Simulation summary

[PBEsol] rutile SnO2 [P42/mnm], F migration by the vacancy mechanism, path: the lowest for long-range travel, on O's site, paired with a vacancy of O, charge +3 (remark: the pair may not be bound; a rival form or path lies close; not checked against measurements): migration volume (positive if pressure raises the barrier) = -0.4 Å³, strain derivative of the migration barrier for biaxial strain in the (001) plane (tensile positive) = 17 meV/%, lower limit over orientations of the slope of hopping barrier versus tensile strain, uniaxial loading along [100] = -42 meV/%, largest (most positive) strain coefficient of the migration energy among orientations, under uniaxial tension along [100] = 48 meV/%
[r2SCAN] corundum (aluminium oxide), vacancy-mediated C diffusion on the O sublattice, path: the lowest for long-range travel, charge 0 (remark: a rival form or path lies close; not checked against measurements): migration volume (positive if pressure raises the barrier) = 4.1 Å³, strain derivative of the migration barrier for biaxial strain in the (001) plane (tensile positive) = -393 meV/%, lower limit over orientations of the slope of hopping barrier versus tensile strain, uniaxial loading along [100] = -247 meV/%, largest (most positive) strain coefficient of the migration energy among orientations, under uniaxial tension along [100] = -1 meV/%
[PBEsol] bixbyite indium sesquioxide, vacancy-mediated La diffusion on the In sublattice, path: the lowest for long-range travel, charge -3 (remark: a rival form or path lies close; not checked against measurements): migration volume (positive if pressure raises the barrier) = 2.8 Å³, strain derivative of the migration barrier for biaxial strain in the (001) plane (tensile positive), minimum over orientations = -133 meV/%, rate of change of the diffusion barrier with equibiaxial tensile strain in the (001) plane, highest value over orientations = 69 meV/%, lower limit over orientations of the slope of hopping barrier versus tensile strain, uniaxial loading along [110] = -71 meV/%, largest (most positive) strain coefficient of the migration energy among orientations, under uniaxial tension along [110] = 59 meV/%
[PBEsol] fcc metallic rhodium, vacancy-mediated Ti diffusion on the Rh sublattice, path: the lowest for long-range travel (remark: a rival form or path lies close; this method missed its lab check): migration volume (positive if pressure raises the barrier) = 2.4 Å³, strain derivative of the migration barrier for biaxial strain in the (111) plane (tensile positive), minimum over orientations = -101 meV/%, rate of change of the diffusion barrier with equibiaxial tensile strain in the (111) plane, highest value over orientations = -33 meV/%, lower limit over orientations of the slope of hopping barrier versus tensile strain, uniaxial loading along [100] = -114 meV/%, largest (most positive) strain coefficient of the migration energy among orientations, under uniaxial tension along [100] = 31 meV/%
[PBEsol] diamond cubic silicon, He interstitial migration, path: the lowest for long-range travel, charge 0 (remark: the same calculation in r2SCAN missed its lab check): migration volume (positive if pressure raises the barrier) = 1.9 Å³, strain derivative of the migration barrier for biaxial strain in the (001) plane (tensile positive) = -13 meV/%, lower limit over orientations of the slope of hopping barrier versus tensile strain, uniaxial loading along [110] = -27 meV/%, largest (most positive) strain coefficient of the migration energy among orientations, under uniaxial tension along [110] = 15 meV/%
[PBEsol] fcc aluminum, F interstitial migration, path: the lowest for long-range travel (remark: this method missed its lab check): migration volume (positive if pressure raises the barrier) = 3.7 Å³, strain derivative of the migration barrier for biaxial strain in the (111) plane (tensile positive), minimum over orientations = -33 meV/%, rate of change of the diffusion barrier with equibiaxial tensile strain in the (111) plane, highest value over orientations = -9 meV/%, lower limit over orientations of the slope of hopping barrier versus tensile strain, uniaxial loading along [100] = -11 meV/%, largest (most positive) strain coefficient of the migration energy among orientations, under uniaxial tension along [100] = -3 meV/%
[r2SCAN] HfZrO4 (HZO) [Pc], Cr interstitial migration, an ordered alloy, path: the lowest for long-range travel along one line, charge +3 (remark: a rival form or path lies close; not checked against measurements): migration volume (positive if pressure raises the barrier) = -3.5 Å³
[PBEsol] zinc blende gallium(III) arsenide, vacancy-mediated Sn diffusion on the Ga sublattice, path: the lowest for long-range travel, charge -2 (remark: a rival form or path lies close; the same calculation in r2SCAN missed its lab check): migration volume (positive if pressure raises the barrier) = 2.6 Å³, strain derivative of the migration barrier for biaxial strain in the (001) plane (tensile positive), minimum over orientations = -59 meV/%, rate of change of the diffusion barrier with equibiaxial tensile strain in the (001) plane, highest value over orientations = 63 meV/%, lower limit over orientations of the slope of hopping barrier versus tensile strain, uniaxial loading along [110] = -29 meV/%, largest (most positive) strain coefficient of the migration energy among orientations, under uniaxial tension along [110] = 48 meV/%
[r2SCAN] beta-Ga2O3 [C2/m], B migration by the interstitial mechanism, path: the lowest for long-range travel along one line, charge +3 (remark: a rival form or path lies close; not checked against measurements): migration volume (positive if pressure raises the barrier) = 0.7 Å³, strain derivative of the migration barrier for biaxial strain in the (001) plane (tensile positive) = -100 meV/%, slope of the hopping barrier versus tensile strain for uniaxial loading along [100] = -59 meV/%
[r2SCAN] monoclinic zirconium oxide, La interstitial migration, path: the lowest for long-range travel along one line, charge +3 (remark: a rival form or path lies close; not checked against measurements): migration volume (positive if pressure raises the barrier) = -4.8 Å³, strain derivative of the migration barrier for biaxial strain in the (001) plane (tensile positive) = 169 meV/%, slope of the hopping barrier versus tensile strain for uniaxial loading along [100] = 64 meV/%
[PBEsol] rutile germanium oxide, Ru interstitial migration, path: the lowest for long-range travel along one line, charge +2 (remark: a rival form or path lies close; not checked against measurements): migration volume (positive if pressure raises the barrier) = 4.8 Å³, strain derivative of the migration barrier for biaxial strain in the (001) plane (tensile positive) = -5 meV/%, lower limit over orientations of the slope of hopping barrier versus tensile strain, uniaxial loading along [100] = -63 meV/%, largest (most positive) strain coefficient of the migration energy among orientations, under uniaxial tension along [100] = 60 meV/%
[PBEsol] face-centered cubic iridium, vacancy-mediated In diffusion on the Ir sublattice, path: the lowest for long-range travel (remark: this method missed its lab check): migration volume (positive if pressure raises the barrier) = 3.3 Å³, strain derivative of the migration barrier for biaxial strain in the (111) plane (tensile positive), minimum over orientations = -161 meV/%, rate of change of the diffusion barrier with equibiaxial tensile strain in the (111) plane, highest value over orientations = -76 meV/%, lower limit over orientations of the slope of hopping barrier versus tensile strain, uniaxial loading along [100] = -200 meV/%, largest (most positive) strain coefficient of the migration energy among orientations, under uniaxial tension along [100] = 69 meV/%
[r2SCAN] fcc copper, H interstitial migration, path: the lowest for long-range travel (remark: the same calculation in PBEsol missed its lab check): migration volume (positive if pressure raises the barrier) = 1.4 Å³, strain derivative of the migration barrier for biaxial strain in the (111) plane (tensile positive), minimum over orientations = -44 meV/%, rate of change of the diffusion barrier with equibiaxial tensile strain in the (111) plane, highest value over orientations = -9 meV/%, slope of the hopping barrier versus tensile strain for uniaxial loading along [100] = -2 meV/%
[r2SCAN] CaF2-type cobalt disilicide, vacancy-mediated Al diffusion on the Co sublattice, path: the lowest for long-range travel (remark: a rival form or path lies close; not checked against measurements): migration volume (positive if pressure raises the barrier) = 4.8 Å³, strain derivative of the migration barrier for biaxial strain in the (001) plane (tensile positive), minimum over orientations = -129 meV/%, rate of change of the diffusion barrier with equibiaxial tensile strain in the (001) plane, highest value over orientations = 18 meV/%, lower limit over orientations of the slope of hopping barrier versus tensile strain, uniaxial loading along [100] = -56 meV/%, largest (most positive) strain coefficient of the migration energy among orientations, under uniaxial tension along [100] = 36 meV/%
[r2SCAN] hexagonal lanthanum(III) oxide, Ar interstitial migration, path: the lowest for long-range travel within one plane, charge 0 (remark: a rival form or path lies close; not checked against measurements): migration volume (positive if pressure raises the barrier) = 25.5 Å³, strain derivative of the migration barrier for biaxial strain in the (001) plane (tensile positive) = 294 meV/%, lower limit over orientations of the slope of hopping barrier versus tensile strain, uniaxial loading along [100] = -10 meV/%, largest (most positive) strain coefficient of the migration energy among orientations, under uniaxial tension along [100] = 156 meV/%
[r2SCAN] C [Fd-3m], Si migration by the vacancy mechanism, path: the lowest for long-range travel, on C's site, paired with a vacancy of C, charge -2 (remark: this method missed its lab check): migration volume (positive if pressure raises the barrier) = 3.4 Å³, strain derivative of the migration barrier for biaxial strain in the (001) plane (tensile positive), minimum over orientations = -307 meV/%, rate of change of the diffusion barrier with equibiaxial tensile strain in the (001) plane, highest value over orientations = -25 meV/%, lower limit over orientations of the slope of hopping barrier versus tensile strain, uniaxial loading along [110] = -318 meV/%, largest (most positive) strain coefficient of the migration energy among orientations, under uniaxial tension along [110] = 293 meV/%
[r2SCAN] CaF2 [Fm-3m], As migration by the interstitial mechanism, path: the lowest for long-range travel within one plane, charge -1 (remark: a rival form or path lies close; not checked against measurements): migration volume (positive if pressure raises the barrier) = 1.0 Å³, strain derivative of the migration barrier for biaxial strain in the (001) plane (tensile positive), minimum over orientations = -41 meV/%, rate of change of the diffusion barrier with equibiaxial tensile strain in the (001) plane, highest value over orientations = 33 meV/%, lower limit over orientations of the slope of hopping barrier versus tensile strain, uniaxial loading along [110] = -77 meV/%, largest (most positive) strain coefficient of the migration energy among orientations, under uniaxial tension along [110] = 68 meV/%
[r2SCAN] beta-silicon nitride, vacancy-mediated P diffusion on the N sublattice, path: the lowest for long-range travel along one line, charge +1 (remark: a rival form or path lies close; not checked against measurements): migration volume (positive if pressure raises the barrier) = 2.0 Å³, strain derivative of the migration barrier for biaxial strain in the (001) plane (tensile positive) = -47 meV/%, lower limit over orientations of the slope of hopping barrier versus tensile strain, uniaxial loading along [100] = -151 meV/%, largest (most positive) strain coefficient of the migration energy among orientations, under uniaxial tension along [100] = 73 meV/%
[r2SCAN] α-gallium(III) nitride, Zr interstitial migration, path: the lowest for long-range travel within one plane, charge +2 (remark: a rival form or path lies close; a doubtful electronic state; not checked against measurements): migration volume (positive if pressure raises the barrier) = 0.1 Å³, strain derivative of the migration barrier for biaxial strain in the (001) plane (tensile positive) = 87 meV/%, lower limit over orientations of the slope of hopping barrier versus tensile strain, uniaxial loading along [100] = 14 meV/%, largest (most positive) strain coefficient of the migration energy among orientations, under uniaxial tension along [100] = 60 meV/%
[PBEsol] Au [Fm-3m], V migration by the vacancy mechanism, path: the lowest for long-range travel, on Au's site, paired with a vacancy of Au (remark: this method missed its lab check): migration volume (positive if pressure raises the barrier) = 3.3 Å³, strain derivative of the migration barrier for biaxial strain in the (111) plane (tensile positive), minimum over orientations = -26 meV/%, rate of change of the diffusion barrier with equibiaxial tensile strain in the (111) plane, highest value over orientations = -19 meV/%, lower limit over orientations of the slope of hopping barrier versus tensile strain, uniaxial loading along [100] = -60 meV/%, largest (most positive) strain coefficient of the migration energy among orientations, under uniaxial tension along [100] = 26 meV/%
[PBEsol] 4H-silicon carbide, vacancy-mediated As diffusion on the Si sublattice, path: the lowest for long-range travel, charge +1 (remark: a change of spin could lower the barrier; a rival form or path lies close; not checked against measurements): migration volume (positive if pressure raises the barrier) = 9.5 Å³, strain derivative of the migration barrier for biaxial strain in the (001) plane (tensile positive) = -97 meV/%, lower limit over orientations of the slope of hopping barrier versus tensile strain, uniaxial loading along [100] = -123 meV/%, largest (most positive) strain coefficient of the migration energy among orientations, under uniaxial tension along [100] = 131 meV/%
[RPBE] hexagonal close-packed titanium, vacancy-mediated Re diffusion on the Ti sublattice, path: the lowest for long-range travel within one plane (remark: a rival form or path lies close; the same calculation in PBEsol missed its lab check): migration volume (positive if pressure raises the barrier) = -0.7 Å³, strain derivative of the migration barrier for biaxial strain in the (001) plane (tensile positive) = -3 meV/%, lower limit over orientations of the slope of hopping barrier versus tensile strain, uniaxial loading along [100] = -30 meV/%, largest (most positive) strain coefficient of the migration energy among orientations, under uniaxial tension along [100] = 56 meV/%
[r2SCAN] α-quartz silicon dioxide, S interstitial migration, path: the lowest for long-range travel along one line, charge -2 (remark: a rival form or path lies close; not checked against measurements): migration volume (positive if pressure raises the barrier) = 3.1 Å³, strain derivative of the migration barrier for biaxial strain in the (001) plane (tensile positive) = -8 meV/%, lower limit over orientations of the slope of hopping barrier versus tensile strain, uniaxial loading along [100] = -27 meV/%, largest (most positive) strain coefficient of the migration energy among orientations, under uniaxial tension along [100] = 19 meV/%
[RPBE] hcp ruthenium metal [P63/mmc], vacancy-mediated Mn diffusion on the Ru sublattice, path: the lowest for long-range travel (remark: a rival form or path lies close; the same calculation in PBEsol missed its lab check): migration volume (positive if pressure raises the barrier) = 1.4 Å³, strain derivative of the migration barrier for biaxial strain in the (001) plane (tensile positive) = -60 meV/%, lower limit over orientations of the slope of hopping barrier versus tensile strain, uniaxial loading along [100] = -48 meV/%, largest (most positive) strain coefficient of the migration energy among orientations, under uniaxial tension along [100] = 19 meV/%